First-principles data

| compound | system | theory | remark | result |
|---|---|---|---|---|
| interstitial O near the interface of Al2O3 on cation-terminated In0.5Ga0.5As(001) | 0.8 Å into the In0.5Ga0.5As from interface 2, the lower cation-terminated (001) face of In0.5Ga0.5As against Al2O3, bonded to 1 As + 1 In at charge 0, bonded to 1 Ga + 2 In at charge -2 | HISS | one site in one model; shallow levels aren't counted | stable charge across the gap of In0.5Ga0.5As 0.00 e |
| alpha-GaN | Mn_Ga–O_N, charge 0, spin 5/2, about Cs symmetry, nucleus: Ga with 4 N at 1.90 to 1.96 Å, 3.2 Å from the atom with the most spin | DD-PBE0 on HSE06 geometries | the isotropic part lacks core polarization | isotropic ⁶⁹Ga hyperfine coupling a 8.99 MHz; axial ⁶⁹Ga hyperfine coupling b (A∥ = a + 2b) 0.70 MHz |
| HCOOH(ads) → HCOO(ads) + H(ads) on Ir(211) at a CO precoverage of 9.1 nm⁻² | cell cross-section 1.09 nm^2 | harmonic transition-state theory on RPBE//rev-vdW-DF2 | the reactant is unbound in this method, so this means little | log10 of the forward rate constant in s⁻¹ (200 °C) 7.4; log10 of the forward rate constant in s⁻¹ (300 °C) 8.4; log10 of the forward rate constant in s⁻¹ (400 °C) 9.1 |
| Si dangling bond back-bonded to three Si atoms near the Al2O3/Si(001) interface | 0.5 Å into the Si from interface 2, the lower (001) face of Si against Al2O3, total charge 0, reaction: Si-H + H2O → Si-OH + H2 | r²SCAN | one path at one site in one model; the reactants have a lower arrangement; not checked against measurements | energy of the initial state relative to the neutral passivated site alone and H2O in the gas -0.37 eV |